Computed values

1. Mn4Ir2AlB2 (Cmmm): r²SCAN magnetic moment 0.0 μB/atom
2. ZnAl₂SiN₄ (P2₁), non-spin-polarized: r²SCAN volume 10 Å³/atom
3. Ti₅Si₂C₃ MAX phase (101̄1) surface: r²SCAN surface energy 2.3 J/m2
4. Mn2TiTe4 (C2/m): PBEsol+DMFT at 600 K with a fixed double counting, paramagnetic paramagnet's gap by DMFT 0.0 eV, largest instantaneous local moment along one axis by DMFT 4.13 μB, paramagnet's largest lasting local moment along one axis by DMFT 4.04 μB